When Ti6Bi2As (P-62m) is calculated with r2SCAN, the heat of formation is -0.4 eV/atom.

When Ca3Zn2Al7 (R-3m) is calculated with r2SCAN, the unscreened Drude ħω_p is 4.81 eV, the lowest principal unscreened plasma frequency is 4.11 eV, the lowest plasmon frequency is 13.31 eV, the −Re(ε)/Im(ε) at a wavelength of 633 nm is 0.35, the solar absorptance of an opaque sample is 32 % and the visible light transmittance of a 10 nm film is 17 %.

When Sr2CuMnO3S (P4/nmm) is calculated with r2SCAN, the CIE 1976 lightness is 48, the a* is 0.00, the CIELAB b* is -2 and the colour coordinate C* (CIELAB) is 2.

When Rb2TaBr6 (Fm-3m) is calculated with r²SCAN+rVV10, the pressure coefficient of the band gap dE_g/dP is -71.4 meV/GPa, the computed V(dE_g/dV) is 1.25 eV, the computed change in the smallest direct energy gap per unit volumetric strain is 0.39 eV, the log-log slope of magnetic moment versus volume is 0.04 and the bulk modulus is 17.5 GPa.